First-principles data

| crystal | space group | system | experiment | theory | remark | result |
|---|---|---|---|---|---|---|
| AuBr | I41/amd | - | - | AM05 | - | hole mass (harmonic mean over directions) 0.578 m_e |
| Ge2Ga2S5 | P-3m1 | - | - | DFT-r2SCAN | doubtful: it includes the strain energy of another functional's geometry | formation energy -0.44 eV/atom |
| WSSe | - | atomically thin sheet | - | DFT-PBEsol | - | calculated smallest direct gap 1.863 eV |
| Zr2NiP | P21/m | +2.4% biaxial strain in the (001) plane | - | DFT-PBE | - | volume 17.3 Å³/atom |
| AlGa4P5 | I-4m2 | - | - | DFT-PBEsol | doubtful: it includes the strain energy of another functional's geometry | formation energy -0.43 eV/atom |
| ZnSiN2 | Ima2 | - | - | DFT-r2SCAN | - | density 4.257 g/cm³; mean distance to the nearest neighbour 1.774 Å; lattice constant a 5.352 Å; lattice constant b 7.030 Å; lattice constant c 5.038 Å; mean distance from the Si site to its 4 nearest neighbours 1.735 Å |
| Cd6S3Se2Te | P3m1 | under biaxial strain of -0.75% in the (0001) plane | - | Stillinger-Weber (force field) | - | volume 26.9 Å³/atom |
| Cs2SiF6 | Fm-3m | - | formation enthalpy -2801 kJ/mol, or -3.226 eV/atom (298 K) | PBE+D3(BJ) | - | formation energy -3.21 eV/atom |
| V3Zr10Ge | P63/mmc | - | - | DFT-PBE | - | lattice constant a 8.694 Å; lattice constant c 8.917 Å |
| WS2 | P63/mmc | +2.4% biaxial strain in the (0001) plane | unstrained WS2 (P63/mmc): band gap 1.4 eV (indirect, bulk) | optB86b-vdW | - | calculated band gap 0.79 eV |
| WSnO5 | Pm | under biaxial strain of +1.6% in the (001) plane, other dimensions fixed | - | DFT-PBEsol | - | mean distance to the nearest neighbour 1.900 Å; shortest distance from O to its first shell of neighbours 1.798 Å; longest distance from O to its first shell of neighbours 2.198 Å |
| NaSnNbBiO6 | F-43m | - | - | LAK | - | calculated band gap 0.00 eV |
| NiAs-type ScTe | P63/mmc | initialized in the NiAs-type phase | - | DFT-PBE | - | density of states within about 0.2 eV of the Fermi level 0.801 states/eV per atom; mean Fermi velocity 3.313 10⁵ m/s |
| BiInCa3Ba3O2 | P-4m2 | - | - | DFT-PBE | - | volume 28.6 Å³/atom |
| cubic perovskite PbKCl3 | - | - | - | WC | - | hole mass (harmonic mean over directions) 0.185 m_e |
| Ta4Co6RhCu | Cm | -2.4% biaxial strain in the (100) plane, other dimensions held | - | DFT-PBEsol | - | net magnetic moment 0.16 μB/atom |